Calculated properties

Task: estimate the DFT (PBE) result for the (010) surface plane of orthorhombic tantalum niobium oxide (TaNb3O8) (Cmmm) (3.5-Å-thick slab).
Answer: DOS within ~0.2 eV of E_F 0.582 states/eV per atom

Task: estimate the DFT (PBEsol) result for the body-centered cubic molybdenum(111) surface (7.2-Å-thick slab).
Answer: DOS within ~0.2 eV of E_F 0.941 states/eV per atom